Calculated properties

monoclinic HfO2 (space group P21/c), In on Hf's site next to interstitial H, net spin 1 μB at charge -1 and 0 μB at charge -2, in a metastable form at charge -2 / HSE06 (remark: one charge is never the lowest (negative U); a lower electronic state was found; the pair isn't bound at some charges; one charge would lose its carrier to a band; such energies were too low in their lab check) / vertical photoionization energy for electron emission from charge state -2: 0.74 eV